compound & symmetry & theory & result \\
\hline
tetragonal InIr$_{2}$Zr$_{2}$ & P4/mbm, No. 127 & r2SCAN meta-GGA & Im ε$_{inter}$ at ħω = 0.5 eV 71; Im ε$_{inter}$ at ħω = 0.75 eV 52; Im ε$_{inter}$ at ħω = 1 eV 44; Im ε$_{inter}$ at ħω = 1.25 eV 39; Im ε$_{inter}$ at ħω = 1.5 eV 25; Im ε$_{inter}$ at ħω = 2 eV 18 \\
orthorhombic CaHf$_{2}$N$_{4}$Sc & Imma, No. 74 & r2SCAN meta-GGA & Im ε$_{inter}$ at ħω = 3 eV 2.5; Im ε$_{inter}$ at ħω = 5 eV 4.6 \\
hexagonal Cu$_{3}$MgZn$_{3}$ & P6$_{3}$/m, No. 176 & r2SCAN meta-GGA & Im ε$_{inter}$ at ħω = 0.5 eV 81; Im ε$_{inter}$ at ħω = 0.75 eV 62; Im ε$_{inter}$ at ħω = 1 eV 38; Im ε$_{inter}$ at ħω = 1.25 eV 18; Im ε$_{inter}$ at ħω = 1.5 eV 11; Im ε$_{inter}$ at ħω = 2 eV 6.1 \\
orthorhombic ordered ScSe$_{0.75}$S$_{0.25}$ & Cmmm, No. 65 & r2SCAN meta-GGA & Im ε$_{inter}$ at ħω = 3 eV 1.8; Im ε$_{inter}$ at ħω = 5 eV 8.3 \\
tetragonal LaNi$_{2}$Sn$_{2}$ & I4/mmm, No. 139 & r2SCAN meta-GGA & Im ε$_{inter}$ at ħω = 3 eV 9.2; Im ε$_{inter}$ at ħω = 5 eV 11 \\
tetragonal CCdCoY$_{2}$ & P4/mmm, No. 123 & r2SCAN meta-GGA & Im ε$_{inter}$ at ħω = 0.5 eV 61; Im ε$_{inter}$ at ħω = 0.75 eV 31; Im ε$_{inter}$ at ħω = 1 eV 20; Im ε$_{inter}$ at ħω = 1.25 eV 17; Im ε$_{inter}$ at ħω = 1.5 eV 16; Im ε$_{inter}$ at ħω = 2 eV 15 \\
tetragonal Ga$_{4}$RhSc$_{5}$ & P4/mmm, No. 123 & r2SCAN meta-GGA & Im ε$_{inter}$ at ħω = 3 eV 15; Im ε$_{inter}$ at ħω = 5 eV 9.4 \\
YTiRu2 & P4/mmm & r2SCAN meta-GGA & Im ε$_{inter}$ at ħω = 0.5 eV 25; Im ε$_{inter}$ at ħω = 0.75 eV 21; Im ε$_{inter}$ at ħω = 1 eV 12; Im ε$_{inter}$ at ħω = 1.25 eV 19; Im ε$_{inter}$ at ħω = 1.5 eV 17; Im ε$_{inter}$ at ħω = 2 eV 25 \\
rhombohedral As$_{2}$NbSc & R3m, No. 160 & r2SCAN meta-GGA & Im ε$_{inter}$ at ħω = 0.5 eV 10; Im ε$_{inter}$ at ħω = 0.75 eV 8.3; Im ε$_{inter}$ at ħω = 1 eV 16; Im ε$_{inter}$ at ħω = 1.25 eV 30; Im ε$_{inter}$ at ħω = 1.5 eV 25; Im ε$_{inter}$ at ħω = 2 eV 17 \\
orthorhombic IrN$_{2}$Zr$_{4}$ & Cmcm, No. 63 & r2SCAN meta-GGA & Im ε$_{inter}$ at ħω = 3 eV 11; Im ε$_{inter}$ at ħω = 5 eV 10 \\
orthorhombic Ir$_{2}$MoRh & Amm2, No. 38 & r2SCAN meta-GGA & Im ε$_{inter}$ at ħω = 0.5 eV 76; Im ε$_{inter}$ at ħω = 0.75 eV 64; Im ε$_{inter}$ at ħω = 1 eV 48; Im ε$_{inter}$ at ħω = 1.25 eV 41; Im ε$_{inter}$ at ħω = 1.5 eV 41; Im ε$_{inter}$ at ħω = 2 eV 46 \\
monoclinic Hf$_{2}$Ir$_{3}$Zn$_{2}$ & C2/m, No. 12 & r2SCAN meta-GGA & Im ε$_{inter}$ at ħω = 0.5 eV 23; Im ε$_{inter}$ at ħω = 0.75 eV 26; Im ε$_{inter}$ at ħω = 1 eV 27; Im ε$_{inter}$ at ħω = 1.25 eV 20; Im ε$_{inter}$ at ħω = 1.5 eV 20; Im ε$_{inter}$ at ħω = 2 eV 21 \\
La2Zn5Si & Cmcm & r2SCAN meta-GGA & Im ε$_{inter}$ at ħω = 3 eV 14; Im ε$_{inter}$ at ħω = 5 eV 8.4 \\
monoclinic NiSi$_{2}$Sr$_{2}$ & C2/m, No. 12 & r2SCAN meta-GGA & Im ε$_{inter}$ at ħω = 3 eV 8.0; Im ε$_{inter}$ at ħω = 5 eV 6.3 \\
VCrIrAl & F-43m & r2SCAN meta-GGA & Im ε$_{inter}$ at ħω = 0.5 eV 27; Im ε$_{inter}$ at ħω = 0.75 eV 26; Im ε$_{inter}$ at ħω = 1 eV 20; Im ε$_{inter}$ at ħω = 1.25 eV 14; Im ε$_{inter}$ at ħω = 1.5 eV 11; Im ε$_{inter}$ at ħω = 2 eV 21 \\
tetragonal CaLa$_{3}$Zn$_{4}$ & P4/mmm, No. 123 & r2SCAN meta-GGA & Im ε$_{inter}$ at ħω = 3 eV 6.0; Im ε$_{inter}$ at ħω = 5 eV 4.8 \\
orthorhombic Ga$_{5}$Rh$_{4}$Y$_{2}$ & Fmmm, No. 69 & r2SCAN meta-GGA & Im ε$_{inter}$ at ħω = 3 eV 11; Im ε$_{inter}$ at ħω = 5 eV 7.0 \\
tetragonal HfIr$_{4}$Y$_{3}$ & P4/mmm, No. 123 & r2SCAN meta-GGA & Im ε$_{inter}$ at ħω = 0.5 eV 107; Im ε$_{inter}$ at ħω = 0.75 eV 58; Im ε$_{inter}$ at ħω = 1 eV 41; Im ε$_{inter}$ at ħω = 1.25 eV 28; Im ε$_{inter}$ at ħω = 1.5 eV 20; Im ε$_{inter}$ at ħω = 2 eV 12 \\
tetragonal Cu$_{4}$PaSi$_{3}$ & P4/mmm, No. 123 & r2SCAN meta-GGA & Im ε$_{inter}$ at ħω = 0.5 eV 45; Im ε$_{inter}$ at ħω = 0.75 eV 28; Im ε$_{inter}$ at ħω = 1 eV 21; Im ε$_{inter}$ at ħω = 1.25 eV 23; Im ε$_{inter}$ at ħω = 1.5 eV 33; Im ε$_{inter}$ at ħω = 2 eV 23 \\
orthorhombic Ag$_{4}$S$_{4}$Sb & Cmcm, No. 63 & r2SCAN meta-GGA & Im ε$_{inter}$ at ħω = 3 eV 5.6; Im ε$_{inter}$ at ħω = 5 eV 6.9 \\
tetragonal AlMgRh$_{2}$ & P4/mmm, No. 123 & r2SCAN meta-GGA & Im ε$_{inter}$ at ħω = 0.5 eV 23; Im ε$_{inter}$ at ħω = 0.75 eV 19; Im ε$_{inter}$ at ħω = 1 eV 18; Im ε$_{inter}$ at ħω = 1.25 eV 16; Im ε$_{inter}$ at ħω = 1.5 eV 16; Im ε$_{inter}$ at ħω = 2 eV 15 \\
Ca2Ni4Ge3As & P4mm & r2SCAN meta-GGA & Im ε$_{inter}$ at ħω = 3 eV 11; Im ε$_{inter}$ at ħω = 5 eV 6.8 \\
monoclinic HfIn$_{5}$Zr$_{6}$ & P2/m, No. 10 & r2SCAN meta-GGA & Im ε$_{inter}$ at ħω = 0.5 eV 87; Im ε$_{inter}$ at ħω = 0.75 eV 55; Im ε$_{inter}$ at ħω = 1 eV 41; Im ε$_{inter}$ at ħω = 1.25 eV 26; Im ε$_{inter}$ at ħω = 1.5 eV 24; Im ε$_{inter}$ at ħω = 2 eV 18 \\
La2RuIn8 & P4/mmm & r2SCAN meta-GGA & Im ε$_{inter}$ at ħω = 0.5 eV 58; Im ε$_{inter}$ at ħω = 0.75 eV 44; Im ε$_{inter}$ at ħω = 1 eV 42; Im ε$_{inter}$ at ħω = 1.25 eV 41; Im ε$_{inter}$ at ħω = 1.5 eV 35; Im ε$_{inter}$ at ħω = 2 eV 22 \\
hexagonal GeNb$_{3}$S$_{6}$ & P6$_{3}$/mcm, No. 193 & r2SCAN meta-GGA & Im ε$_{inter}$ at ħω = 0.5 eV 6.4; Im ε$_{inter}$ at ħω = 0.75 eV 2.4; Im ε$_{inter}$ at ħω = 1 eV 1.8; Im ε$_{inter}$ at ħω = 1.25 eV 0.97; Im ε$_{inter}$ at ħω = 1.5 eV 0.60; Im ε$_{inter}$ at ħω = 2 eV 8.1 \\
CoAgAl2 & P4/mmm & r2SCAN meta-GGA & Im ε$_{inter}$ at ħω = 0.5 eV 29; Im ε$_{inter}$ at ħω = 0.75 eV 21; Im ε$_{inter}$ at ħω = 1 eV 14; Im ε$_{inter}$ at ħω = 1.25 eV 15; Im ε$_{inter}$ at ħω = 1.5 eV 14; Im ε$_{inter}$ at ħω = 2 eV 16 \\
tetragonal Cu$_{2}$GaS$_{4}$Zn & I$\bar{4}$2m, No. 121 & r2SCAN meta-GGA & Im ε$_{inter}$ at ħω = 0.5 eV 14; Im ε$_{inter}$ at ħω = 0.75 eV 4.5; Im ε$_{inter}$ at ħω = 1 eV 2.1; Im ε$_{inter}$ at ħω = 1.25 eV 0.53; Im ε$_{inter}$ at ħω = 1.5 eV 0.29; Im ε$_{inter}$ at ħω = 2 eV 1.1 \\
tetragonal Au$_{2}$BaSi$_{2}$ & P4/nmm, No. 129 & r2SCAN meta-GGA & Im ε$_{inter}$ at ħω = 0.5 eV 59; Im ε$_{inter}$ at ħω = 0.75 eV 28; Im ε$_{inter}$ at ħω = 1 eV 20; Im ε$_{inter}$ at ħω = 1.25 eV 18; Im ε$_{inter}$ at ħω = 1.5 eV 17; Im ε$_{inter}$ at ħω = 2 eV 13 \\
MnPdAs & P-62m & r2SCAN meta-GGA & Im ε$_{inter}$ at ħω = 0.5 eV 34; Im ε$_{inter}$ at ħω = 0.75 eV 35; Im ε$_{inter}$ at ħω = 1 eV 27; Im ε$_{inter}$ at ħω = 1.25 eV 24; Im ε$_{inter}$ at ħω = 1.5 eV 22; Im ε$_{inter}$ at ħω = 2 eV 16 \\
LaMg10Ag2 & Fmmm & r2SCAN meta-GGA & Im ε$_{inter}$ at ħω = 3 eV 9.2; Im ε$_{inter}$ at ħω = 5 eV 1.9 \\
tetragonal Ga$_{3}$Ni$_{4}$Sc$_{2}$Zn & P$\bar{4}$m2, No. 115 & r2SCAN meta-GGA & Im ε$_{inter}$ at ħω = 3 eV 12; Im ε$_{inter}$ at ħω = 5 eV 6.0 \\
cubic NPtSc$_{3}$ & Pm$\bar{3}$m, No. 221 & r2SCAN meta-GGA & Im ε$_{inter}$ at ħω = 3 eV 12; Im ε$_{inter}$ at ħω = 5 eV 7.3 \\